Computed values

GFN1-xTB (tight binding) gives Nb2WReS8 (Pmm2, No. 25) (Pmm2 chemical order, 0% hetero-pairs) a density of states within about 0.4 eV of the Fermi level of 0.627 states/eV per atom. GGA-PBEsol predicts that Mg2Co2Ga3 (C2/m, No. 12) (under biaxial strain of -1% in the (001) plane) has a volume of 15.1 Å³ per atom. HSE gives KTlGe2H6 (Pm, No. 6) a formation energy of 0.03 eV per atom. PBEsol+DMFT predicts that Cr3PtAu4 (P2/m) (-1.2% uniaxial strain along [100]) has a largest lasting moment of a d shell in the paramagnet of 4.327 μB and a largest instantaneous moment of a d shell of 4.412 μB. r²SCAN predicts that SrGe3Te4 (Pm, No. 6) has a volume of 30.6 Å³ per atom. HSE predicts that Mo2Cr3C2 (C2/m, No. 12) (+1.2% uniaxial strain parallel to [100]) (remark: doubtful: the average over energy may be far from the value at the Fermi level itself, and can even change the other way) has a density of states within about 0.2 eV of the Fermi level of 0.422 states/eV per atom. LDA predicts that cinnabar (HgS) (P3_221, No. 154) (pressure: 1.5 GPa) has a mean electron effective mass of 0.33 electron masses. Experiment gives HgS (sphalerite, F-43m) at ambient pressure an electron mass of 0.045 m_e. GLLB-SC gives Pb2AlNbO6 (Fm-3m, No. 225) (+1.2% uniaxial strain parallel to [110]) a mean electron effective mass of 0.72 electron masses. r2SCAN+rVV10 gives InPbSb (P6_3mc, No. 186) a density of states within about 0.2 eV of the Fermi level of 0.357 states/eV per atom. rev-vdW-DF2 predicts that AlSBr (P3m1, No. 156) has a formation energy of -1.27 eV per atom. HSE predicts that Sc2Nb2Fe2SiGe3 (Cm, No. 8) (under biaxial strain of -1.5% in the (100) plane) has a calculated band gap of 0.00 eV. TM predicts that MgCd2Zn3Te6 (Cm, No. 8) (under biaxial strain of -2.25% in the (010) plane) has a calculated band gap of 1.19 eV. r²SCAN predicts that V2Se3 (R-3c, No. 167) has a density of states within about 0.2 eV of the Fermi level of 0.831 states/eV per atom. HSE06+D3 predicts that CSe2 (P42/mnm) (at 3 GPa) has a mean electron effective mass of 0.63 electron masses. M08-HX gives In3Al2B3P8 (P222, No. 16) (under biaxial strain of +1% in the (010) plane) a calculated band gap of 3.25 eV. PBEsol+SOC predicts that NpCuPO (P4/nmm, No. 129) (+2.4% uniaxial strain parallel to [001]) has a net magnetic moment of 0.67 μB per atom. GGA-PBEsol predicts that NiMo2Si2 (C2/m) (+2% uniaxial strain along [001]) has a density of states within about 0.2 eV of the Fermi level of 0.505 states/eV per atom, an energy relative to the unstrained cell of 1.917 meV/atom and a uniaxial stress, positive in tension of 2.950 GPa. BLYP gives IrCo4Al5 (P4/mmm, No. 123) a volume of 12.5 Å³ per atom. r²SCAN predicts that Sb3GaPAs3 (Cm, No. 8) (at the lattice parameters of In3GaPAs3) has a density of states within about 0.2 eV of the Fermi level of 0.398 states/eV per atom. Stillinger-Weber (force field) gives CdZn3Se3Te (R3m, No. 160) a bulk modulus of 66 GPa. PET-MAD-S 1.6 (machine-learned potential) predicts that Sc2SnN (P6_3/mmc, No. 194) has an elastic constant C44 of 83.51 GPa, a Poisson's ratio (Hill average) of 0.196, a longitudinal speed of sound in a polycrystal of 6.266 km/s, a transverse speed of sound in a polycrystal of 3.852 km/s and an elastic Debye temperature of 495.5 K. HSEsol predicts that PbGe4O9 (C2) (+3.6% uniaxial strain along [100]) has a calculated smallest direct gap of 5.256 eV. GGA-PBEsol predicts that FePt6Zn (P4/mmm, No. 123) has a formation energy of -0.27 eV per atom. GFN1-xTB (tight binding) gives PbBi2Te2Se2 (P2/m, No. 10) (-3% uniaxial strain parallel to [100]) a volume of 27.6 Å³ per atom.